Computed values

* (100) tetragonal PrCu2Si2 surface in I4/mmm, No. 139, 4.0 Å thick: rVV10+U average DOS within approximately ±0.2 eV of the Fermi level 0.447 states/eV per atom, spin polarization near the Fermi level 11.87 %, max. atomic spin moment m_s 2.003 μ_B
* orthorhombic TiV2Ta3Ge3 in Amm2, No. 38: PBEsol+DMFT largest lasting magnetic moment of any d shell in the paramagnetic regime 0.712 μ_B, largest equal-time local magnetic moment of any d shell 1.976 μ_B, quasi-particle mass in units of the bare band mass 1.429